Simulation summary

Task: estimate the DFT-HSE06 result for a normal Si–Si bond plus one extra F atom near the interface of SiO2 with Si0.75Ge0.25(001) pseudomorphically strained to Si (1.6 Å into the Si0.75Ge0.25 from interface 1) (remark: one site in one model; its depth differs with its charge; this method missed its lab check).
Answer: Et − Ev (+1/-1), Si0.75Ge0.25 0.59 eV